First-principles data

We ran r2SCAN on Y2CuTe (Cmcm, orthorhombic) and found that its energy of formation is -0.87 eV per atom. We ran Boltzmann equation in r²SCAN on kesterite Ag2ZnSiS4 (temperature: 300) and found that its mean lattice thermal conductivity in r2SCAN at 300 K is 0.722 W/(m K), its lattice thermal conductivity in its worst direction at 300 K by the Boltzmann equation in r2SCAN is 0.60 W/(m K), its ratio of the best direction's lattice thermal conductivity to the worst's at 300 K by the Boltzmann equation in r2SCAN is 1.32, its mean width of the phonons, as a share of their frequency, at 300 K by the Boltzmann equation in r2SCAN is 4.46 % and its share of the lattice thermal conductivity that is tunnelling between modes at 300 K by the Boltzmann equation in r2SCAN is 17.84 %.